Within r²SCAN+rVV10, C8H18N3OP [P-1] is found to have an elastic stiffness C24 of 0.3 GPa, an elastic stiffness C25 of 0.0 GPa, an elastic stiffness C26 of -1.8 GPa, an elastic stiffness C34 of -1.7 GPa, an elastic stiffness C35 of -2.4 GPa and an elastic stiffness C36 of -1.2 GPa.

LaFe6Sn6 [P6/mmm] was studied in r2SCAN meta-GGA, where its bulk modulus B0 equals 94 GPa.